DFT results

When Sr₄SiTeSe in I2₁2₁2₁, orthorhombic is calculated with G0W0 with spin-orbit coupling, the computed bandgap is 1.62 eV. We ran r2SCAN0 on CrCa₁₆Cs₁₅I₁₆Br₃₂ in Cm, monoclinic and found that its computed bandgap is 3.67 eV. When aluminum chromate in P2₁/c, monoclinic is calculated with HSE06, the computed bandgap is 3.65 eV. When Al₂Cu₂Te₃S in C2, monoclinic is calculated with DD-r2SCANH with spin-orbit coupling, the computed bandgap is 2.10 eV. We ran r2SCAN on Zn₆HgGe₇F₄₂ in R-3, rhombohedral and found that its computed bandgap is 4.64 eV. We ran r2SCAN on garnet-type V₃Sc₂Na₃O₁₂ and found that its computed bandgap is 3.60 eV. We ran r2SCAN+rVV10 on CuRbSe in Cmcm, orthorhombic and found that its computed bandgap is 1.74 eV. We ran HSE06 on Ge₃Sb₄O₁₂ in I-43d, cubic and found that its computed bandgap is 4.90 eV. When Pd₂Ir₃Os₂ in R-3m, rhombohedral is calculated with r2SCAN, the computed bandgap is 0.00 eV. We ran r2SCAN on VMgRbO₄ in Pnma, orthorhombic and found that its computed bandgap is 4.28 eV. When Al₃Ga₈MgCa₁₁Si₁₂AsN₃₆ in P1, triclinic is calculated with HSE06, the computed bandgap is 3.57 eV. We ran r2SCAN on Ac₂AsSe in P4/mmm, tetragonal and found that its computed bandgap is 0.00 eV. We ran HSE06 on ZrZnK₂SeS₃ in Cm, monoclinic and found that its computed bandgap is 1.30 eV. We ran HSE06+D3 on ordered Mg₀.₈Cd₀.₂Te in I-4m2, tetragonal and found that its computed bandgap is 3.01 eV. When TiAc₂O₅ in Pnma, orthorhombic is calculated with HSE06, the computed bandgap is 4.73 eV. When RbKPbSnBr2Cl4 in P-1 is calculated with G0W0 with spin-orbit coupling, the computed bandgap is 3.01 eV. When WLaBaLiO₆ in R3, rhombohedral is calculated with HSE06, the computed bandgap is 4.62 eV. We ran r2SCAN on Ni₆ScGe₄ in P-6m2, hexagonal and found that its computed bandgap is 0.00 eV. We ran rev-vdW-DF2 on cubic GeTe in Fm-3m and found that its computed bandgap is 0.33 eV. In the lab, GeTe (R3m) shows an optical gap of 0.8 eV (crystalline, approximate absorption edge, probably Burstein-shifted above the true gap). We ran HSE06 on CuK₄Cl₅ in P2/c, monoclinic and found that its computed bandgap is 4.72 eV. When MgCs₂S₂ in P-4m2, tetragonal (NM calculation) is calculated with r2SCAN+rVV10, the computed bandgap is 2.33 eV. We ran HSE06 on stillwellite-type strontium borophosphate and found that its computed bandgap is 7.43 eV. We ran r2SCAN on orthorhombic cobalt monophosphide and found that its computed bandgap is 0.00 eV. We ran HSE06 on Cd₂AgTlSe₄ in Pmn2₁, orthorhombic and found that its computed bandgap is 0.74 eV.